{"compound": "AsSe₃Tl₃", "space_group": "R3m", "expt.": "band gap 1.3 eV", "method": "hybrid DFT (HSE06)", "calculated least direct gap [eV]": 1.27}
{"compound": "Cl₃Hg₂K", "space_group": "P4/nmm", "method": "hybrid DFT (HSE06)", "calculated least direct gap [eV]": 3.09}
{"compound": "rhombohedral LaN₃W", "method": "r2SCAN+rVV10", "volume [Å³ per atom]": 12.8}
{"compound": "F₂₄MoNi₃Sr₃", "space_group": "R3m", "system": "spin polarisation off", "method": "DFT (r2SCAN)", "formation energy [eV per atom]": -2.64}